First-principles data

| compound | space group | case | functional | result |
|---|---|---|---|---|
| monoclinic Al3 As2 Ga1 P1 Sb1 | Cm | - | HSE06+D3(BJ)-ATM | theoretical band gap 1.18 eV |
| trigonal In3 Ni2 | P-3m1 | (10-10) surface, 11.3 Å thick film | DFT (PBE) | work function 4.39 eV |